Computed values

1. Ti4Mo2Si5 (C2/c), C dopant on a Si site (C_Si) (next to 4 Mo, 2 Si and 4 Ti), on 1 of 20 sublattice sites: r2SCAN+SOC (remark: doubtful: it includes the strain energy of another functional's geometry) substitution energy E_sub 3.39 eV
2. V2W (Fd-3m), Mo dopant on a vanadium site (Mo_V), on 1 of 16 sublattice sites: r2SCAN substitution energy E_sub 0.57 eV
3. Y5Co2Pt (Fmmm), Fe dopant on a Co site (Fe_Co), on 1 of 8 sublattice sites: r2SCAN (remark: doubtful: it includes the strain energy of another functional's geometry) substitution energy E_sub 0.86 eV
4. In2Ga2P3Sb (P3m1), Si dopant on a P site (Si_P) (site 1 of 3), on 1 of 12 sublattice sites: r2SCAN (remark: doubtful) substitution energy E_sub 1.36 eV
5. YSc2Al3N6 (P-3m1), S dopant on a N site (S_N) (next to 6 Al), on 1 of 24 sublattice sites: r2SCAN (remark: doubtful: it includes the strain energy of another functional's geometry) substitution energy E_sub 1.29 eV
6. Sr2TiRuO6 (Fm-3m), Ba dopant on a Sr site (Ba_Sr), on 1 of 8 sublattice sites: PBEsol substitution energy E_sub 0.12 eV
7. Cu3Au-type PtNi3, Si dopant on a Pt site (Si_Pt), on 1 of 8 sublattice sites: r2SCAN+rVV10 substitution energy E_sub -0.94 eV
8. alpha-bismuth ferrite, Zr dopant on a Fe site (Zr_Fe), on 1 of 8 sublattice sites: r2SCAN+rVV10 substitution energy E_sub -4.58 eV
9. hexagonal lanthanum oxide, vanadium dopant on a La site, on 1 of 18 sublattice sites: HSE06 substitution energy E_sub 2.73 eV
10. AuAg5 (P-62m), Zn dopant on an Ag site (Zn_Ag) (next to 9 Ag and 3 Au), on 1 of 30 sublattice sites: PBEsol (remark: doubtful) substitution energy E_sub -0.09 eV
11. SrHfO3 (Pnma), Bi substituting for Hf, 1 in 8: TM (remark: doubtful: it includes the strain energy of another functional's geometry) substitution energy E_sub 8.54 eV
12. Sr2Rh3Sn (R-3m), Na substituting for Sr, 1 in 8: PET-OMat-S (machine-learned potential) substitution energy E_sub 1.06 eV
13. CaNiN (calcium nickel nitride) (P42/mmc), B dopant on a N site (B_N), on 1 of 8 sublattice sites: HSE06 substitution energy E_sub 2.06 eV
14. WMoIrRh (Pmmm), Mn dopant on a Rh site (Mn_Rh), on 1 of 8 sublattice sites: PBEsol substitution energy E_sub 0.86 eV
15. LaYAgZn (P4mm), Sr dopant on an Y site (Sr_Y), on 1 of 8 sublattice sites: r2SCAN substitution energy E_sub 0.56 eV
16. Ba5SbP2 (Fmmm), As dopant on a P site (As_P), on 1 of 8 sublattice sites: PET-MAD-S 1.6 (machine-learned potential) substitution energy E_sub -0.11 eV